Simulation summary

At the r2SCAN with HSE06's shift level, amorphous Ge20Sn5Se75 (remark: a learned potential made the glass) shows a refractive index n at λ = 1550 nm of 2.548.

According to r2SCAN with HSE06's shift, amorphous GeTeS (atomic ratio Ge:Te:S = 25:50:25) (remark: a learned potential made the glass) has a refractive index n at λ = 1550 nm of 3.582.

At the r2SCAN with HSE06's shift level, amorphous Ge11Te49Se40 (remark: a learned potential made the glass) shows a refractive index n at λ = 1550 nm of 3.678.

At the r2SCAN with HSE06's shift level, amorphous GeSbTeSe (atomic ratio Ge:Sb:Te:Se = 20:10:40:30) (remark: a learned potential made the glass) shows a refractive index n at λ = 1550 nm of 3.499.

According to r2SCAN with HSE06's shift, amorphous Ge–Te–Se (17 at.% Ge, 33 at.% Te and 50 at.% Se) (remark: a learned potential made the glass) has a refractive index n at λ = 1550 nm of 3.162.

At the r2SCAN with HSE06's shift level, amorphous AsSbTe (atomic ratio As:Sb:Te = 50:20:30) (remark: a learned potential made the glass) shows a refractive index n at λ = 1550 nm of 5.011.

At the r2SCAN with HSE06's shift level, amorphous Sb35Ge8Se47Te10 (remark: a learned potential made the glass) shows a refractive index n at λ = 1550 nm of 3.595.

At the r2SCAN with HSE06's shift level, amorphous Ge–Si–Te–Se (20 at.% Ge, 5 at.% Si, 30 at.% Te and 45 at.% Se) (remark: a learned potential made the glass) shows a refractive index n at λ = 1550 nm of 2.991.